Simulation summary

formula & symmetry & theory & result \\
\hline
SnLiSbCl6 & P312, #149 & r2SCAN with spin–orbit coupling & valence-band spin splitting 0.00 meV; VB spin-splitting coefficient α 0.09 eV Å; spin-splitting energy ΔE (CB) 65 meV; conduction-band spin-splitting coefficient α 0.77 eV Å \\
AlCuPtIr & F-43m, #216 & r²SCAN & E_f -0.58 eV atom⁻¹ \\
Ga3CaSr & Cmcm, #63 & r²SCAN & avg. Bader charge (Sr) 1.37 e; avg. Bader charge (Ca) 1.37 e; avg. Bader charge (Ga) -0.91 e \\
YbPd5Ga2 & I4/mmm & r²SCAN & Yb 5d electron count per atom (filled states) 1.9; E_F-referenced center of mass of the occupied Yb 5d partial DOS -2.95 eV; Yb 4f electron count per atom (filled states) 13.5; E_F-referenced center of mass of the occupied Yb 4f partial DOS -1.06 eV; Pd 4d electron count per atom (filled states) 9.3; E_F-referenced center of mass of the occupied Pd 4d partial DOS -3.18 eV \\
PtLa2BaTe5 & P4/mbm, #127 & r2SCAN+rVV10 & E_f -1.50 eV atom⁻¹ \\
C2H6Cd3I6N2O2 & Pnnm, #58 & r2SCAN+rVV10 & electron effective mass 1.80 m_e \\
CrNiRb2Se4 & Fddd, #70 & r2SCAN+rVV10 & average Bader volume of Rb 28.2 Å³; average Bader volume of Ni 13.8 Å³; average Bader volume of Cr 11.4 Å³; average Bader volume of Se 36.6 Å³ \\
BaAsSe2 & C2, #5 & r2SCAN+rVV10 & principal component of the electric field gradient at the barium site 6.20 ×10²¹ V/m²; EFG asymmetry (Ba) 0.90; absolute value of the nuclear quadrupole coupling constant of barium 35.4 MHz; highest Ba NQR frequency 19.9 MHz; principal component of the electric field gradient at the arsenic site -18.5 ×10²¹ V/m²; EFG asymmetry (As) 0.45 \\